reaction Mo(PhMe)2(g) + 7 chd(g) → Mo(s) + 28/3 C6H6(g) + 8 H2(g), chd: 1,3-cyclohexadiene; ωB97M(2) with measured sublimation enthalpies (remark: the same calculation in ωB97M-V missed its lab check); ΔH(298 K) of reaction: -1.88 eV
balanced reaction RuO4(g) + 4 CH3CH(CH3)OH(g) ⟶ Ru(s) + 4 H2O(g) + 4 CH3C(CH3)O(g); CCSD(T) with measured sublimation enthalpies; ΔH(298 K) of reaction: -5.51 eV
reaction Rh(CH2CHCHCH2)Cp(g) + 9 O2(g) → Rh(s) + 9 CO2(g) + 11/2 H2(g); ωB97M-V with measured sublimation enthalpies (remark: this method missed its lab check); ΔH(298 K) of reaction: -38.71 eV